{"compound": "a-InGaZnO4 (low density, 5.53 g/cc)", "system": "Zn atom (neighbours O at 1.94, 2.00 and 2.03 Å; nearest metal Zn at 2.74 Å; 2.17 Å from the defect) at an O vacancy holding one H (charge 0; as H on metal; the missing O was bonded to 3 In and 1 Zn; nearest metals In at 1.8 Å, Zn at 2.2 Å, In at 2.5 Å, In at 2.7 Å and In at 2.8 Å)", "method": "HSE06 on r2SCAN geometries", "remark": "a learned potential made the glass; it may ionize in a larger cell; this form is never the stable one in HSE06", "net s spin on the atom (in its PAW sphere) [electrons]": 0.056, "net p spin on the atom (in its PAW sphere) [electrons]": 0.053, "net d spin on the atom (in its PAW sphere) [electrons]": 0.012}